Computed values

In3MgY3Te8 (R-3m, #166) was studied in r2SCAN+rVV10, where its mean Bader basin volume (Y) equals 16.6 Å³, its mean Bader basin volume (Mg) equals 6.8 Å³, its mean Bader basin volume (In) equals 24.8 Å³ and its mean Bader basin volume (Te) equals 44.1 Å³.

Within DFT (r2SCAN), GdRb3F6 (C2, #5) is found to have a mean Bader basin volume (Rb) of 27.7 Å³, a mean Bader basin volume (Gd) of 14.8 Å³ and a mean Bader basin volume (F) of 19.0 Å³.

InRhFeTi (F-43m, #216) was studied in DFT (r2SCAN), where its mean Bader basin volume (Ti) equals 10.2 Å³, its mean Bader basin volume (Fe) equals 14.3 Å³, its mean Bader basin volume (Rh) equals 19.8 Å³ and its mean Bader basin volume (In) equals 16.3 Å³.

BiPd4La (F-43m, #216) was studied in DFT (r2SCAN), where its mean Bader basin volume (La) equals 20.0 Å³, its mean Bader basin volume (Pd) equals 18.1 Å³ and its mean Bader basin volume (Bi) equals 24.6 Å³.